First-principles data

[rev-vdW-DF2] rhombohedral PI₃ (space group R3̄, #148), under 8 GPa: electron effective mass m* = 0.25 mₑ
[vdW-DF-cx] trigonal MgGe₃Zn₂O₆ (space group P3m1, #156): atomic volume = 14.3 Å^3/atom